* amorphous InGaZnO4, Ga atom (bonded to 4 O; 3.43 Å from the defect) at an O vacancy (charge +2; the missing O was bonded to 3 In and 1 Ga; nearest metals Ga at 2.1 Å, In at 2.3 Å, In at 2.4 Å, In at 2.5 Å and Zn at 3.1 Å): HSE06 on r2SCAN geometries (remark: such values missed their lab check; a learned potential made the glass; includes a lasting rearrangement of the glass) gallium-71 quadrupolar coupling C_Q 25.2 MHz